* YAuSnSe₃ (No. 62): r2SCAN+rVV10 average Bader charge of Y 1.95 e, average Bader charge of Au -0.08 e, average Bader charge of Sn 0.96 e, average Bader charge of Se -0.94 e